Calculated properties

InPd3 (Pm-3m), (110) in-plane biaxial strain of +3.6% | r2SCAN | cell volume per atom 16.7 Å³ per atom
MoTiSe2Te2 (P3m1), (0001) in-plane biaxial strain of +2.4% | rev-vdW-DF2 | cell volume per atom 24.3 Å³ per atom
Al2W3Mo2Ta (C2), (001) in-plane biaxial strain of -0.5% | r2SCAN | cell volume per atom 15.5 Å³ per atom
CuZr6P2 (P-62m) | HSE06 | cell volume per atom 18.8 Å³ per atom